First-principles data

| crystal | space group | case | functional | calculated smallest valence-to-conduction band gap at the same k-point [eV] |
|---|---|---|---|---|
| Ba2ZrTiO6 | Fm-3m | - | AM05 | 2.343 |
| CsCdClI2 | Pmmm | on the lattice of CsPbClI2 | revTPSS | 2.069 |